Calculated properties

According to r2SCAN meta-GGA, TiFeZn (P3m1) has a density of 6.67 g/cm^3, an energy above the convex hull of competing phases of 36 meV per atom, a cohesive energy of 3.83 eV per atom and an electronic DOS g(EF) of 0.58 per eV per atom.